Computed values

B2GP-PLYP-D3(BJ)//ωB97X-D3(BJ) run on gas-phase dissociative electron attachment e⁻ + B(vinyl)3 → B(vinyl)2⁻ + C2H3 (remark: not checked against measurements) finished: thermodynamic threshold energy at 0 K = 4.13 eV
r2SCAN+rVV10 run on a free-standing (101) film of 6 cation layers cut from rutile (P42/mnm) TiO2, 2×1 cell, with 1 NH3 taken up on each face per 50 Å² cell (remark: not checked against measurements) finished: cation layer 1–2 spacing change vs. bulk (layer 1 at surface, avg. of both sides) = -4.8 %, cation layer 2–3 spacing change vs. bulk (layer 1 at surface, avg. of both sides) = 3.2 %, cation layer 3–4 spacing change vs. bulk (layer 1 at surface, avg. of both sides) = -2.2 %
DFT (r2SCAN) run on VHfSi [P4/nmm, tetragonal] finished: cell parameter a = 3.645 angstrom, unit cell dimension c = 7.148 angstrom; vs measured: a = 3.662, c = 7.135 Å (PbFCl type)
ωB97M-V//ωB97X-D3(BJ) run on gas-phase ion-pair formation e⁻ + IrCp(PMe3) → Ir(PMe3)⁺ + Cp⁻ + e⁻ (remark: not checked against measurements) finished: thermodynamic threshold energy at 0 K = 7.97 eV
RPBE//r2SCAN+rVV10 run on bare monoclinic ZrO2(-111), etch step *Zr + *OH + HF(g) → *Zr-F + H2O(g) (HF turning OH into H2O; once the site has reacted with 1 HF), 1.33 nm² cell (remark: not checked against measurements; no saddle was found; the barrier from the intact adsorbed state is unknown) finished: effective barrier including desorption, defined as the largest rise from any state to a later state = 0.24 eV
r2SCAN+rVV10//rev-vdW-DF2 run on cyclo-C(CHCH3)CHCHCHCH adsorbed on the Al/Ni-terminated NiAl(110) surface (remark: the same calculation in rev-vdW-DF2 missed its lab check) finished: adsorption energy E_ads (negative = bound) = -1.61 eV, formation energy with CH4(g) and H2(g) as reference states = 7.73 eV
LAK on r2SCAN geometries run on amorphous phase of In-Ga-Zn-O with 4:2:3 cation stoichiometry, O atom (bonded to 1 In, 1 Ga and 2 Zn; to 1 In, 1 Ga and 1 Zn without the defect; 2.94 Å from the defect) at an O vacancy holding one H (charge -1; as H on metal; the missing O was bonded to 2 In and 2 Ga; nearest metals In at 1.5 Å, Zn at 1.7 Å, In at 2.3 Å, Ga at 2.8 Å and Ga at 3.7 Å) (remark: such values missed their lab check; a learned potential made the glass; metals trap two of the electrons, and in HSE06 such forms are almost never as stable as charge +1) finished: C_Q(¹⁷O) = 3.10 MHz
RPBE on rescaled rev-vdW-DF2 geometries run on Sn substituting for one Si atom in the topmost atomic layer of Si-terminated C54 TiSi2(111), lattice constants ordered a < b < c (remark: the same calculation in rev-vdW-DF2 missed its lab check on pure metals; the clean surface is partly reconstructed) finished: impurity formation energy E_form for Sn in place of Si, relative to the elemental solids α-Sn and Si = -0.18 eV, segregation energy ΔE_seg referenced to a like site 4.4 Å beneath the surface (negative values favour this site) = -1.62 eV
rev-vdW-DF2 + harmonic transition-state theory run on oxygen in-diffusion at Pd(111), 1.7 oxygen atoms nm⁻², surface to subsurface (depth ≤ 2.15 Å), most stable site in each region finished: log₁₀[k(200 °C)/s⁻¹] = -11.3, log₁₀[k(300 °C)/s⁻¹] = -7.1, log₁₀[k(400 °C)/s⁻¹] = -4.1
optB88-vdW on rev-vdW-DF2 geometries run on clean Co(0001), ordered monolayer of the thiol C11H24S (R-SH → RS* + ½ H2, R = undecyl), coverage 4.76 molecules nm⁻², 1 per surface cell (remark: not checked against measurements; uncertain by about 0.2 μB) finished: adsorption-induced change in the spin magnetic moment of the ferromagnetic slab = -0.7 μB per molecule
r2SCAN+rVV10 run on a shorted capacitor of wurtzite AlN (0001) between Nb(110) electrodes, 8 cation planes thick, bcc Nb strained to fit the film, abrupt single-domain model, planes counted from the interface that the polarization points away from (remark: not checked against measurements) finished: average cation charge from Bader analysis in cation layer 7 = 2.40 e, average cation charge from Bader analysis in cation layer 8 = 1.83 e
DFT-PBEsol run on clean AlAs(110), band of the As-H stretch of AsH bonded to three Al (one mode per cell) at the reacting site after the step AsH2C(CH3)3(g) → AsHC(CH3)3* + H* (at two bonded surface atoms (bare Al and bare As)), 1.4 nm² supercell (remark: not checked against measurements; the product may have lower forms; rough, from few k-points) finished: integrated IR absorption intensity per cell, summed over both in-plane polarisations = 130 km/mol